* (100) VGeSb surface (P4/nmm), 5.4-Å-thick slab: LDA (remark: doubtful: the run may have ended in a false, metastable or unconverged electronic or spin state) work function Φ 4.71 eV
* (10-11) 4H-Ge surface, d_slab = 10.9 Å, hydrogen termination: PBEsol surface energy referenced to the bulk and molecular H2 0.423 J/m^2
* Ni4AgAl5 (P4/mmm): MACE-MPA-0 (machine-learned potential) VRH shear modulus G 53.35 GPa, Hill Young's modulus EH 141.8 GPa, c11 193.6 GPa, c12 114.7 GPa, c13 116.1 GPa, c33 168.0 GPa
* La6GeP2Te3 (P-1), neutral Vac_{Te} (site 1 of 2), supercell of 36 atoms: LDA electronic DOS in a window of about ±0.4 eV centered on the Fermi energy 0.424 states/eV per atom
* Rb, slab model of the (001) surface, roughly 11 Å in thickness, outermost Rb sites occupied by Na: r2SCAN work function Φ 2.59 eV
* PbHgSSe (P3m1): PET-MAD-S 1.6 (machine-learned potential) VRH shear modulus G 12.22 GPa, Hill Young's modulus EH 33.49 GPa, c11 62.85 GPa, c12 32.31 GPa, c13 32.24 GPa, c33 66.56 GPa
* CsGaH4 (Pnma): PBEsol volume per atom 18.1 Å3/atom
* Mg3Au2In (Pmc21): PET-MAD-S 1.6 (machine-learned potential) volume per atom 19.5 Å3/atom